DFT results

- Si, Sn<sub>Si</sub>–Pt<sub>Si</sub> complex, charge +1, spin 1/2, about Cs symmetry, nucleus: Pt with 3 Si at 2.34 to 2.35 Å and 1 Sn at 2.59 Å, part of the defect, 2.35 Å from the atom with the most spin: HSE06 (remark: transition-metal guests' couplings missed their lab check; much of the isotropic part may be the PAW potential's error; the orbital term is left out, and may be large) isotropic ¹⁹⁵Pt hyperfine coupling a -224 MHz